Calculated properties

| compound | space group | method | calculated offset of the lowest direct bandgap above the fundamental bandgap with the GLLB-SC functional [eV] |
|---|---|---|---|
| wolframite InTaO4 | P2/c | GLLB-SC | 0.12 |
| Al2MoO6 | P42/mnm | GLLB-SC | 0.00 |